First-principles data

Within optPBE-vdW, the point defect $\mathrm{S_{Te}}$ in monoclinic Cu$_{2}$CdGeSe$_{3}$Te (Cm, monoclinic) (1 in 4) (remark: doubtful: the k-points may have missed a band edge, or a crossing of bands) is found to have a theoretical gap between the highest occupied and lowest unoccupied levels of 0.046 eV.
Within DFT (PBEsol), monoclinic Pb$_{4}$SnS$_{4}$Se (Cm, monoclinic) is found to have a theoretical gap between the highest occupied and lowest unoccupied levels of 0.045 eV.
Within RS-DDH, a neutral As monovacancy (site 4 of 5) in Al3As5GaIn (Cm) (supercell size: 30 atoms) is found to have a theoretical gap between the highest occupied and lowest unoccupied levels of 0.000 eV.
Within HSE06 hybrid DFT, the point defect $\mathrm{As_{N}}$ (site 1 of 4) in tetragonal In$_{5}$Ga$_{2}$N$_{7}$ (I$\bar{4}$m2, tetragonal) (14.3% As) is found to have a theoretical gap between the highest occupied and lowest unoccupied levels of 0.000 eV.
Within HSE06 hybrid DFT, the point defect $\mathrm{O_{Cl}}$ (4-fold site) in tetragonal rubidium silver bismuth chloride (I4/m, tetragonal) (1 in 18) is found to have a theoretical gap between the highest occupied and lowest unoccupied levels of 0.000 eV.
The point defect $\mathrm{Ti_{In}}$ (site 1 of 3) in rhombohedral Sc$_{5}$In$_{3}$N$_{8}$ (R3m, rhombohedral) (1 in 9) was studied in HSE06 hybrid DFT, where its theoretical gap between the highest occupied and lowest unoccupied levels equals 0.000 eV.
The point defect $\mathrm{V_{In}}^{0}$ (site 1 of 6) in monoclinic In$_{6}$NP$_{3}$As$_{2}$ (Cm, monoclinic) (36-atom cell) was studied in HSE06 hybrid DFT, where its theoretical gap between the highest occupied and lowest unoccupied levels equals 0.000 eV.
Within HSE06 hybrid DFT, the point defect $\mathrm{V_{As}}^{0}$ in monoclinic KAsS$_{3}$ (P2$_{1}$, monoclinic) (30-atom cell) is found to have a theoretical gap between the highest occupied and lowest unoccupied levels of 0.819 eV, a M$_{tot}$ per cell of 1 Bohr magnetons and a largest local spin magnetic moment μ$_{spin}$ of 0.292 Bohr magnetons.
orthorhombic Y$_{3}$Sc$_{4}$N$_{7}$ (Immm, orthorhombic) was studied in TM, where its theoretical gap between the highest occupied and lowest unoccupied levels equals 0.081 eV.
Ru substituting for Ga in alpha-AgGaO2 (R-3m) (1 in 7) was studied in HSE06 hybrid DFT, where its theoretical gap between the highest occupied and lowest unoccupied levels equals 1.469 eV, its M$_{tot}$ per cell equals 1 Bohr magnetons and its largest local spin magnetic moment μ$_{spin}$ equals 0.887 Bohr magnetons.
The point defect $\mathrm{Pb_{In}}$ (site 3 of 4) in monoclinic In$_{4}$Al$_{3}$As$_{2}$Sb$_{5}$ (Cm, monoclinic) (1 in 12) was studied in HSE06 hybrid DFT, where its theoretical gap between the highest occupied and lowest unoccupied levels equals 0.000 eV.
Within r²SCAN+rVV10, the point defect $\mathrm{V_{K}}^{0}$ (6-fold site) in triclinic K$_{2}$SnSe$_{3}$ (P$\bar{1}$, triclinic) (36-atom cell) is found to have a theoretical gap between the highest occupied and lowest unoccupied levels of 0.769 eV.
The point defect $\mathrm{Ga_{i}}^{0}$ in monoclinic Ga$_{2}$Al$_{2}$AsSb$_{3}$ (Cm, monoclinic) (48-atom cell) was studied in HSE06 hybrid DFT, where its theoretical gap between the highest occupied and lowest unoccupied levels equals 0.000 eV.
Within r²SCAN0, the point defect $\mathrm{Ge_{Si}}^{0}$ (site 2 of 3) in monoclinic Sn$_{6}$Ge$_{7}$Si$_{3}$ (Pm, monoclinic) (32-atom cell) is found to have a theoretical gap between the highest occupied and lowest unoccupied levels of 0.000 eV.
Within HSE06 hybrid DFT, Rh substituting for Sn in L12 Pd3Sn (Pm-3m) (1 in 8) is found to have a theoretical gap between the highest occupied and lowest unoccupied levels of 0.000 eV.
Se substituting for O (site 2 of 3) in HgZn3O4 (Pmn21) (1 in 16) was studied in GW (G0W0 from r²SCAN), where its theoretical gap between the highest occupied and lowest unoccupied levels equals 0.660 eV.
Within SOGGA, Hf substituting for W in hexagonal WO3 (P6/mmm) (11.1% Hf) is found to have a theoretical gap between the highest occupied and lowest unoccupied levels of 0.000 eV.
The point defect $\mathrm{V_{As}}^{0}$ (next to 2 Al and 2 In) in monoclinic InAl$_{3}$As$_{3}$Sb (C2, monoclinic) (48-atom cell) was studied in rev-vdW-DF2, where its theoretical gap between the highest occupied and lowest unoccupied levels equals 0.000 eV.
Within AM05, the point defect $\mathrm{Sn_{Sb}}$ (site 1 of 2) in triclinic In$_{2}$AsSb (P1, triclinic) (1 in 8) is found to have a theoretical gap between the highest occupied and lowest unoccupied levels of 0.000 eV.
monoclinic TiAl$_{2}$Cl$_{8}$ (C2/c, monoclinic) was studied in HSE06+D3(BJ), where its theoretical gap between the highest occupied and lowest unoccupied levels equals 2.937 eV and its largest local spin magnetic moment μ$_{spin}$ equals 1.646 Bohr magnetons.
Within HSE06 hybrid DFT, the point defect $\mathrm{Pb_{Ga}}$ (site 1 of 2) in orthorhombic InCu$_{3}$Ga$_{4}$O$_{8}$ (Pmm2, orthorhombic) (1 in 8) is found to have a theoretical gap between the highest occupied and lowest unoccupied levels of 0.000 eV.
Within HSE06 hybrid DFT, the point defect $\mathrm{P_{S}}$ in monoclinic LiAuS$_{2}$ (C2/m, monoclinic) (8.33% P) (remark: doubtful: the moment doesn't fit the electron count, so bands are partly filled on this k-mesh) is found to have a theoretical gap between the highest occupied and lowest unoccupied levels of 0.000 eV, a M$_{tot}$ per cell of 0.500 Bohr magnetons and a largest local spin magnetic moment μ$_{spin}$ of 0.330 Bohr magnetons.
The point defect $\mathrm{Ga_{In}}^{0}$ in tetragonal In$_{2}$Ga$_{3}$As$_{4}$Sb (I$\bar{4}$m2, tetragonal) (30-atom cell) was studied in DFT-LDA (remark: doubtful: the k-points may have missed a band edge, or a crossing of bands), where its theoretical gap between the highest occupied and lowest unoccupied levels equals 0.048 eV.
Within rVV10, the point defect $\mathrm{Pd_{Ge}}$ in orthorhombic copper germanate (Pmma, orthorhombic) (25% Pd) (remark: not the ground state; doubtful: it relaxed to a cell whose proportions differ from the given one's by over 8%) is found to have a theoretical gap between the highest occupied and lowest unoccupied levels of 0.000 eV.